DFT results

A Ga atom (bonded to 4 O; 3.33 Å from the defect) at an O vacancy (charge +2; the missing O was bonded to 1 In and 2 Ga; nearest metals Ga at 1.9 Å, Ga at 2.0 Å, In at 2.4 Å, Ga at 3.3 Å and Ga at 3.5 Å) in low-density amorphous InGaZnO4 (4.75 g/cm³) was studied in LAK on r2SCAN geometries (remark: such values missed their lab check; a learned potential made the glass), where its ⁷¹Ga NMR quadrupolar coupling parameter C_Q equals 7.1 MHz.
A Ga atom (bonded to 5 O at 1.83 to 2.06 Å) in amorphous Ga-Zn-O with Ga:Zn = 2:1 (non-defective cell, melt-quench realization 1) was studied in r2SCAN with semicore states (remark: such values missed their lab check; a learned potential made the glass), where its ⁷¹Ga NMR quadrupolar coupling parameter C_Q equals -12.1 MHz.
Within r2SCAN meta-GGA, a Ga atom (bonded to 4 O; 3.71 Å from the defect) at an O vacancy holding one H (charge -1; as H on metal; the missing O was bonded to 3 Ga; nearest metals Ga at 1.9 Å, Ga at 2.0 Å, Ga at 2.6 Å, Ga at 3.2 Å and Ga at 3.4 Å) in amorphous In-Ga-O with In:Ga = 1:5 (remark: such values missed their lab check; a learned potential made the glass; metals trap two of the electrons, and in HSE06 such forms are almost never as stable as charge +1) is found to have a ⁷¹Ga NMR quadrupolar coupling parameter C_Q of -15.9 MHz and an asymmetry parameter η of the electric field gradient tensor of 0.16.
A Ga atom (bonded to 4 O; 2.90 Å from the defect) at interstitial H (charge +1; as a hydroxyl; nearest metals In at 2.6 Å, In at 2.7 Å, In at 2.7 Å, Ga at 2.9 Å and In at 3.0 Å) in amorphous phase of In-Ga-Zn-O with 10:1:1 cation stoichiometry was studied in HSE06 on r2SCAN geometries (remark: such values missed their lab check; a learned potential made the glass; the sign means little, as η is near 1), where its ⁷¹Ga NMR quadrupolar coupling parameter C_Q equals 15.3 MHz.
A Ga atom (bonded to 4 O; 3.19 Å from the defect) at interstitial H (charge -1; as a hydroxyl; nearest metals In at 2.5 Å, In at 2.5 Å, In at 2.8 Å, In at 3.0 Å and In at 3.1 Å) in amorphous In-Ga oxide (In:Ga = 3:1) was studied in LAK on r2SCAN geometries (remark: such values missed their lab check; a learned potential made the glass; it may ionize in a larger cell; metals trap two of the electrons, and in HSE06 such forms are almost never as stable as charge +1; includes a lasting rearrangement of the glass; the sign means little, as η is near 1), where its ⁷¹Ga NMR quadrupolar coupling parameter C_Q equals 18.0 MHz.
A Ga atom (bonded to 4 O at 1.84 to 1.86 Å) in amorphous In-Ga-Zn oxide (In:Ga:Zn = 2:3:1) (defect-free, quenched sample 1) was studied in r2SCAN with semicore states (remark: such values missed their lab check; a learned potential made the glass), where its ⁷¹Ga NMR quadrupolar coupling parameter C_Q equals -7.8 MHz.
A Ga atom (bonded to 5 O at 1.84 to 2.10 Å) in amorphous phase of In-Ga-Zn-O with 4:2:3 cation stoichiometry (non-defective cell, melt-quench realization 2) was studied in HSE06 on r2SCAN geometries (remark: such values missed their lab check; a learned potential made the glass), where its ⁷¹Ga NMR quadrupolar coupling parameter C_Q equals 13.7 MHz.
A Ga atom (bonded to 4 O; 2.78 Å from the defect) at an O vacancy holding one H (charge +1; as H on metal; the missing O was bonded to 1 In and 3 Ga; nearest metals Ga at 1.6 Å, Ga at 2.3 Å, In at 2.4 Å, Ga at 2.5 Å and Ga at 3.1 Å) in amorphous phase of In-Ga-Zn-O with 1:3:2 cation stoichiometry was studied in HSE06 on r2SCAN geometries (remark: such values missed their lab check; a learned potential made the glass), where its ⁷¹Ga NMR quadrupolar coupling parameter C_Q equals 14.7 MHz.
Within HSE06 on r2SCAN geometries, a Ga atom (bonded to 5 O; 2.79 Å from the defect) at interstitial H (charge +1; as a hydroxyl; nearest metals Zn at 2.2 Å, Ga at 2.5 Å, Ga at 2.8 Å, Zn at 2.8 Å and In at 3.0 Å) in amorphous In-Ga-Zn oxide (In:Ga:Zn = 3:1:2) (remark: such values missed their lab check; a learned potential made the glass) is found to have a ⁷¹Ga NMR quadrupolar coupling parameter C_Q of -16.7 MHz.
Within LAK on r2SCAN geometries, a Ga atom (with a share of the trapped electrons; neighbours O at 1.89, 2.01 and 2.06 Å; nearest metal Ga at 2.63 Å; 1.43 Å from the defect) at an O vacancy (charge 0; the missing O was bonded to 2 Ga and 1 Zn; nearest metals Ga at 1.4 Å, Ga at 1.5 Å, Zn at 2.1 Å, Ga at 2.8 Å and Ga at 3.7 Å) in amorphous In-Ga-Zn oxide (In:Ga:Zn = 2:1:1) (remark: such values missed their lab check; a learned potential made the glass) is found to have a ⁷¹Ga NMR quadrupolar coupling parameter C_Q of -33.2 MHz and an asymmetry parameter η of the electric field gradient tensor of 0.60.
A Ga atom (neighbours O at 1.83, 1.86, 1.87 and 1.90 Å; nearest metal In at 3.08 Å; 2.41 Å from the defect) at interstitial H (charge +1; as a hydroxyl; nearest metals Ga at 2.4 Å, Zn at 2.6 Å, In at 2.6 Å, Ga at 3.1 Å and Ga at 3.5 Å) in amorphous phase of In-Ga-Zn-O with 1:1:4 cation stoichiometry was studied in HSE06 on r2SCAN geometries (remark: such values missed their lab check; a learned potential made the glass; the sign means little, as η is near 1), where its ⁷¹Ga NMR quadrupolar coupling parameter C_Q equals -16.6 MHz and its asymmetry parameter η of the electric field gradient tensor equals 0.95.
Within r2SCAN meta-GGA, a Ga atom (bonded to 4 O; 3.72 Å from the defect) at an O vacancy (charge +2; the missing O was bonded to 2 In and 1 Ga; nearest metals In at 2.2 Å, In at 2.4 Å, Ga at 2.8 Å, Ga at 3.1 Å and Ga at 3.4 Å) in amorphous In-Ga-O with In:Ga = 1:1 (remark: such values missed their lab check; a learned potential made the glass; includes a lasting rearrangement of the glass) is found to have a ⁷¹Ga NMR quadrupolar coupling parameter C_Q of 18.9 MHz and an asymmetry parameter η of the electric field gradient tensor of 0.85.
A Ga atom (bonded to 4 O; to 5 O without the defect; 2.29 Å from the defect) at an O vacancy holding one H (charge +1; as H on metal; the missing O was bonded to 2 In, 1 Ga and 1 Zn; nearest metals In at 2.1 Å, In at 2.3 Å, Ga at 2.3 Å, Zn at 3.0 Å and Zn at 3.4 Å) in amorphous phase of In-Ga-Zn-O with 2:1:3 cation stoichiometry was studied in r2SCAN meta-GGA (remark: such values missed their lab check; a learned potential made the glass), where its ⁷¹Ga NMR quadrupolar coupling parameter C_Q equals 24.5 MHz and its asymmetry parameter η of the electric field gradient tensor equals 0.32.
Within HSE06 on r2SCAN geometries, a Ga atom (bonded to 5 O; to 4 O without the defect; 3.53 Å from the defect) at interstitial H (charge -1; as H on metal; nearest metals Ga at 1.5 Å, Ga at 2.7 Å, Ga at 2.9 Å, Ga at 3.1 Å and Ga at 3.4 Å) in Ga2O3 in the amorphous state (remark: such values missed their lab check; a learned potential made the glass; usually not the lowest form at this charge) is found to have a ⁷¹Ga NMR quadrupolar coupling parameter C_Q of -14.1 MHz.
A Ga atom (bonded to 5 O; 3.02 Å from the defect) at interstitial H (charge +1; as a hydroxyl; nearest metals Zn at 2.3 Å, Zn at 2.5 Å, Ga at 2.5 Å, In at 2.9 Å and Ga at 3.0 Å) in amorphous phase of In-Ga-Zn-O with 1:1:2 cation stoichiometry was studied in HSE06 on r2SCAN geometries (remark: such values missed their lab check; a learned potential made the glass), where its ⁷¹Ga NMR quadrupolar coupling parameter C_Q equals 24.1 MHz.
A Ga atom (bonded to 4 O at 1.85 to 1.89 Å) in amorphous phase of In-Ga-Zn-O with 3:1:1 cation stoichiometry (non-defective cell, melt-quench realization 4) was studied in r2SCAN meta-GGA (remark: such values missed their lab check; a learned potential made the glass), where its ⁷¹Ga NMR quadrupolar coupling parameter C_Q equals 27.6 MHz and its asymmetry parameter η of the electric field gradient tensor equals 0.57.
Within r2SCAN meta-GGA, a Ga atom (bonded to 5 O at 1.84 to 2.14 Å) in amorphous Ga-Zn-O with Ga:Zn = 1:1 (non-defective cell, melt-quench realization 2) (remark: such values missed their lab check; a learned potential made the glass) is found to have a ⁷¹Ga NMR quadrupolar coupling parameter C_Q of -13.3 MHz and an asymmetry parameter η of the electric field gradient tensor of 0.83.
Within r2SCAN meta-GGA, a Ga atom (bonded to 4 O; 3.62 Å from the defect) at an O vacancy holding one H (charge +1; as H on metal; the missing O was bonded to 2 In, 1 Ga and 1 Zn; nearest metals Ga at 2.0 Å, In at 2.3 Å, In at 2.5 Å, Zn at 2.5 Å and In at 3.4 Å) in amorphous phase of In-Ga-Zn-O with 5:1:3 cation stoichiometry (remark: such values missed their lab check; a learned potential made the glass) is found to have a ⁷¹Ga NMR quadrupolar coupling parameter C_Q of 13.0 MHz and an asymmetry parameter η of the electric field gradient tensor of 0.74.
A Ga atom (bonded to 5 O; 2.39 Å from the defect) at interstitial H (charge +1; as a hydroxyl; nearest metals Ga at 2.3 Å, Ga at 2.4 Å, Zn at 2.4 Å, Ga at 2.7 Å and Ga at 2.8 Å) in amorphous Ga-Zn-O with Ga:Zn = 5:1 was studied in LAK on r2SCAN geometries (remark: such values missed their lab check; a learned potential made the glass), where its ⁷¹Ga NMR quadrupolar coupling parameter C_Q equals -21.7 MHz.
A Ga atom (bonded to 4 O at 1.80 to 1.88 Å) in amorphous Ga-Zn-O with Ga:Zn = 1:2 (non-defective cell, melt-quench realization 2) was studied in r2SCAN meta-GGA (remark: such values missed their lab check; a learned potential made the glass), where its ⁷¹Ga NMR quadrupolar coupling parameter C_Q equals -14.9 MHz and its asymmetry parameter η of the electric field gradient tensor equals 0.69.
A Ga atom (bonded to 4 O; 2.58 Å from the defect) at interstitial H (charge +1; as a hydroxyl; nearest metals Ga at 2.4 Å, Ga at 2.6 Å, In at 2.6 Å, Ga at 2.8 Å and Ga at 2.9 Å) in amorphous phase of In-Ga-Zn-O with 1:4:1 cation stoichiometry was studied in LAK on r2SCAN geometries (remark: such values missed their lab check; a learned potential made the glass; includes a lasting rearrangement of the glass), where its ⁷¹Ga NMR quadrupolar coupling parameter C_Q equals 15.3 MHz.
Within HSE06 on r2SCAN geometries, a Ga atom (bonded to 4 O; 2.73 Å from the defect) (the lower in coupling of 2 such) at an O vacancy holding two H (charge +2; as one H on metal and a hydroxyl; the missing O was bonded to 1 Ga and 3 Zn; nearest metals Ga at 1.7 Å, Zn at 2.0 Å, Zn at 2.1 Å, Zn at 2.4 Å and Ga at 3.3 Å) in amorphous phase of In-Ga-Zn-O with 1:3:6 cation stoichiometry (remark: such values missed their lab check; a learned potential made the glass; includes a lasting rearrangement of the glass; the sign means little, as η is near 1) is found to have a ⁷¹Ga NMR quadrupolar coupling parameter C_Q of 11.5 MHz.
Within r2SCAN meta-GGA, a Ga atom (bonded to 4 O; 3.23 Å from the defect) at an O vacancy (charge +2; the missing O was bonded to 2 In, 1 Ga and 1 Zn; nearest metals Ga at 2.1 Å, Zn at 2.4 Å, In at 2.4 Å, In at 2.6 Å and Ga at 3.2 Å) in amorphous phase of In-Ga-Zn-O with 2:1:2 cation stoichiometry (remark: such values missed their lab check; a learned potential made the glass) is found to have a ⁷¹Ga NMR quadrupolar coupling parameter C_Q of -23.4 MHz and an asymmetry parameter η of the electric field gradient tensor of 0.43.